First-principles data

When an Al atom (bonded to 8 Ti at 2.69 to 3.12 Å, 1 Hf at 2.79 Å and 1 La at 3.18 Å; bonded to the added La; in the electrode's outer plane) at La on Hf's site (2.7 Å into the amorphous HfO2 from the electrode's outer plane) in a stack of amorphous HfO2 between Ti3AlC(001) electrodes is calculated with LAK ΔSCF on r2SCAN geometries (remark: atoms' shifts narrowly missed their lab check; one small model of the interface; the stack's own moments are left out), the Al 2p CEBE (zero at EF, scale calibrated to one measured line) is 71.56 eV.
When an added Al atom (bonded to 1 O at 1.93 Å and 8 Mo at 2.71 to 3.14 Å; in the electrode's outer plane) at Al on Mo's site (in the electrode's outer plane) in a stack of monoclinic HfO₂(010) film contacted on both sides by Mo(110) is calculated with r2SCAN ΔSCF (remark: atoms' shifts narrowly missed their lab check; one small model of the interface; the oxide's binding energies are probably too high), the Al 2p CEBE (zero at EF, scale calibrated to one measured line) is 72.95 eV.